{"formula": "ZnCd2", "sg": "No. 225", "xc": "hybrid DFT (HSE06)", "incompressibility [GPa]": 47}
{"formula": "BaSrMg", "sg": "F-43m", "xc": "DFT-PBEsol", "incompressibility [GPa]": 13}
{"formula": "MoAs2", "sg": "C2/m", "case": "at 20 GPa", "xc": "PET-OMAD-S (machine-learned potential)", "incompressibility [GPa]": 242}
{"formula": "BaRhGa", "sg": "No. 129", "xc": "DFT-PBEsol", "incompressibility [GPa]": 28}
{"formula": "Hf2TaNi", "sg": "No. 123", "xc": "DFT-PBEsol", "incompressibility [GPa]": 159}
{"formula": "Hf4GaSi", "sg": "No. 97", "xc": "MACE-MPA-0 (machine-learned potential)", "incompressibility [GPa]": 138}
{"formula": "TaWV2C4", "sg": "No. 10", "xc": "PET-OMat-S (machine-learned potential)", "incompressibility [GPa]": 297}
{"formula": "HfPdZnSi2", "sg": "No. 119", "xc": "PET-OMat-S (machine-learned potential)", "incompressibility [GPa]": 146}
{"formula": "MoIrZn", "sg": "No. 99", "xc": "DFT-PBEsol", "incompressibility [GPa]": 216}
{"formula": "Li2MgGeTe4", "sg": "No. 82", "xc": "DFT-PBEsol", "incompressibility [GPa]": 26}
{"formula": "PtPd2In", "sg": "No. 123", "xc": "DFT (r2SCAN)", "incompressibility [GPa]": 181}
{"formula": "Pd2Zn3", "sg": "No. 164", "xc": "HSE03", "incompressibility [GPa]": 104}
{"formula": "TiAlSe", "sg": "No. 129", "xc": "MACE-MPA-0 (machine-learned potential)", "incompressibility [GPa]": 88}
{"formula": "MoRu7", "sg": "No. 35", "xc": "DFT-PBEsol", "incompressibility [GPa]": 337}
{"formula": "Sc5Co4Pd", "sg": "No. 123", "xc": "DFT-PBEsol", "incompressibility [GPa]": 130}
{"formula": "Ti2ZrMoN4", "sg": "No. 187", "xc": "PET-OMAD-S (machine-learned potential)", "incompressibility [GPa]": 268}